rhombohedral HfS2 (hafnium disulfide) (#166), at 300 K; r²SCAN+rVV10; lattice thermal conductivity (k_L) 13 W/mK; lattice thermal conductivity κ_l in the absence of isotopic disorder 13 W/mK; lattice thermal conductivity of a polycrystal with 100 nm grains 6.3 W/mK; lattice thermal diffusivity α_L 7.9 mm²/s; volumetric heat capacity at constant volume 1.63 MJ/(m³ K); heat-capacity-weighted anharmonic phonon linewidth as a percentage of frequency 3.2
hexagonal LuAl3C3 (lutetium aluminum carbide) (#194), mobile electrons; HSE06 + SOC; Seebeck coefficient at 600 K and a carrier concentration of 1e+18 cm⁻³ -558 μV K⁻¹; Seebeck coefficient at 600 K and a carrier concentration of 1e+19 cm⁻³ -365 μV K⁻¹; Seebeck coefficient at 600 K and a carrier concentration of 1e+20 cm⁻³ -179 μV K⁻¹; Seebeck coefficient at 600 K and a carrier concentration of 1e+21 cm⁻³ -58 μV K⁻¹